Calculated properties

Crystal  Space group  Case  Functional  Remark  ω_max(Γ) [1/cm]
Rh₃CuIn₄  P4/mmm, No. 123  -  MACE-MPA-0 (machine-learned potential)  without LO-TO splitting  169
B2 NiMn  -  [110] axis strained uniaxially by +0.8%  PET-OMat-S (machine-learned potential)  without LO-TO splitting  244
ordered Ta₀.₂₅Nb₀.₇₅C  Pm3̄m, No. 221  -  HSE06  without LO-TO splitting  601
Ti₆O  P3̄1m, No. 162  [0001] axis strained uniaxially by +1.2%  r²SCAN  without LO-TO splitting  497
Hf₂ZrTe₃H₆  Cm, No. 8  -  r²SCAN  without LO-TO splitting  1313
SrCuSn  P4/nmm, No. 129  -  PBEsol  without LO-TO splitting  170
Cs₄AuCuAs₂  C2/m, No. 12  external pressure of 8 GPa  PBEsol  without LO-TO splitting  305
MgRuAl  Pmmm, No. 47  -  HSE06  without LO-TO splitting  400
SrPdIrGe₂  I4̄m2, No. 119  -  PBEsol  without LO-TO splitting  226
BiGaSeO₆  P312, No. 149  -  PBEsol  without LO-TO splitting  669
ScTi₂InC  P4/mmm, No. 123  -  HSE06  without LO-TO splitting  640
TiIrGe  P-6m2  -  PBEsol  without LO-TO splitting  265
LaO₂  C2/m, No. 12  -  WC  without LO-TO splitting  847
Ca₂IrCuN₂  Pmmm, No. 47  -  HSE06  without LO-TO splitting  952
tin sesquiselenide  R3̄m, No. 166  -  r²SCAN+rVV10  without LO-TO splitting  215
chalcopyrite copper aluminum telluride  -  -1.6% (001) biaxial strain  PBEsol  without LO-TO splitting  324
ordered InP₀.₆As₀.₄  Imm2, No. 44  -  PET-OMAD-S (machine-learned potential)  without LO-TO splitting  322
In₂AlBAs₄  Amm2, No. 38  -  PBEsol  without LO-TO splitting  528
MoPtS₂Se₂  P6̄m2, No. 187  -  rVV10  without LO-TO splitting  310
TiNi₂Pb  Fm3̄m, No. 225  -  LDA  without LO-TO splitting  193
IrTeCl  P3m1, No. 156  -  LDA  without LO-TO splitting  227
ordered Sc₀.₂In₀.₈N  I4̄m2, No. 119  -  PET-MAD-S 1.6 (machine-learned potential)  without LO-TO splitting  620
BeMg₃Se₄  I4̄2m, No. 121  -  PET-MAD-S 1.6 (machine-learned potential)  without LO-TO splitting  456
HfTiCu  P4/nmm, No. 129  -  PBEsol  without LO-TO splitting  292